Calculated properties

| Formula | Space group | Case | Theory | Remark | Highest zone-center phonon [cm⁻¹] |
|---|---|---|---|---|---|
| Mg₂CdZnSe₄ | P4̄2m, tetragonal | - | r²SCAN | without LO-TO splitting | 295 |
| VAsO5 | P4/nmm | on the lattice of VPO5 | rVV10 | without LO-TO splitting | 977 |
| CdZn₅S₅Se | P3m1, trigonal | - | PET-OMAD-S (machine-learned potential) | without LO-TO splitting | 346 |
| Zn₂PCl₂ | C2/m, monoclinic | same cell size and shape as Hg₂PCl₂ | r²SCAN | without LO-TO splitting | 393 |